{"compound": "hexagonal lanthanum(III) oxide", "system": "Co_{La}, net spin moment: 3 μB for charge -1, 2 μB for charge -2, metastable defect configuration for charge -1", "method": "HISS", "remark": "it has rearranged away from the named sites; the carrier changes its orbital on the way; from an extrapolated curve; such barriers missed their lab check, and real ones can be far lower", "classical capture barrier from the configuration-coordinate curves (electron capture at charge -1) [eV]": 0.02}
{"compound": "β-silicon nitride", "space_group": "#176", "system": "C_{Si}-C_{Si} associate, net spin moment: 1 μB for charge +1, 0 μB for charge 0, metastable defect configuration for charge 0", "method": "DD-r2SCAN", "remark": "the pair isn't bound at some charges; from an extrapolated curve; such barriers missed their lab check, and real ones can be far lower", "classical capture barrier from the configuration-coordinate curves (hole capture at charge 0) [eV]": 0.29}
{"compound": "ordered Hf0.5Zr0.5O2", "space_group": "#7", "system": "H_{i}-Mg_{Hf} associate, net magnetization 1 μB (q = -2), 0 μB (q = -3)", "method": "HISS", "remark": "one charge is never the lowest (negative U); the pair isn't bound at some charges; one vibration describes it poorly; from an extrapolated curve; such barriers missed their lab check, and real ones can be far lower", "classical capture barrier from the configuration-coordinate curves (electron capture at charge -2) [eV]": 0.39, "Marcus capture barrier (electron capture at charge -2) [eV]": 0.01}
{"compound": "α-Al2O3", "space_group": "R-3c", "system": "Si on Al's site next to interstitial H, net spin 0 μB at charge 0 and 1 μB at charge -1", "method": "r²SCAN", "remark": "from an extrapolated curve; such barriers missed their lab check, and real ones can be far lower", "classical capture barrier from the configuration-coordinate curves (electron capture at charge 0) [eV]": 0.01, "Marcus capture barrier (electron capture at charge 0) [eV]": 0.00, "Marcus capture barrier (hole capture at charge -1) [eV]": 2.20}